{"compound": "Pd3Ge", "space_group": "Pnma", "system": "(010) surface, 11.6 Å film", "method": "PET-OMat-S (machine-learned potential)", "E_surf [J m⁻²]": 1.36}